Compound	Space group	System	Theory	Vacuum work function [eV]	experiment
NaPt₃B	P6/mmm, hexagonal	(101̄2) slab	DFT (PBEsol)	4.44	-
UReB₃	P6₃/mmc, hexagonal	(0001) slab	r2SCAN meta-GGA	3.64	-
PaGeAs	I4/mmm, tetragonal	(001) slab	r2SCAN meta-GGA	4.74	-
Zr₉O₂N₄	P3̄c1, trigonal	(101̄2) slab	DFT (PBEsol)	3.07	-
vulcanite CuTe	-	(001) slab	r2SCAN+rVV10	4.66	-
Ho₃Tl	Pm3̄m, cubic	(221) slab	r2SCAN meta-GGA	3.37	-
Ti₃V	Immm, orthorhombic	(010) slab	r2SCAN meta-GGA	4.29	-
Sr₂CuN₂	I4/mmm, tetragonal	(211) slab	r2SCAN meta-GGA	2.38	-
TaNb₂C₂	R3̄m, rhombohedral	(011̄5) slab	r2SCAN meta-GGA	4.05	-
RhTe2	Pa-3	(201) surface	r2SCAN+rVV10	4.79	-
Ta₂Cu	I4/mmm, tetragonal	(103) slab	r2SCAN meta-GGA	4.29	-
Sr₃Ni₂Ga₉	Immm, orthorhombic	(011) slab, spin-unpolarized	r2SCAN+rVV10	3.81	-
Rh2As	Pnma	(210) surface	r2SCAN meta-GGA	4.82	-
hexagonal close-packed Zn	-	(112̄0) slab	r2SCAN+rVV10	4.23	Zn (P63/mmc): work function = 4.2 eV (photoelectric emission)
Nb₃N	Pnma, orthorhombic	(031) slab	r2SCAN meta-GGA	4.09	-
NiB	Cmcm, orthorhombic	(010) slab, spin-unpolarized	r2SCAN meta-GGA	5.07	-
HoPd₅Si	P4/mmm, tetragonal	(101) slab	r2SCAN meta-GGA	4.31	-
Au₂Ga₂Sn	P6₃/mmc, hexagonal	(0001) slab	r2SCAN meta-GGA	4.22	-
LaNi₃Cu₂	P6/mmm, hexagonal	(112̄1) slab, spin-unpolarized	r2SCAN meta-GGA	3.82	-
Ti₁₂SnSb₃	Pmmm, orthorhombic	(122) slab	r2SCAN meta-GGA	3.67	-
Ti5Si3C	P63/mcm	(11-20) surface	r2SCAN meta-GGA	4.64	-
Sc₂AsSe	P6₃/mmc, hexagonal	(101̄0) slab	r2SCAN meta-GGA	3.66	-
NdRh₂P₂	P4/nmm, tetragonal	(103) slab	r2SCAN meta-GGA	3.85	-
Sc₁₆MnAl₄₇	I4/mmm, tetragonal	(112) slab	DFT (PBEsol)	3.96	-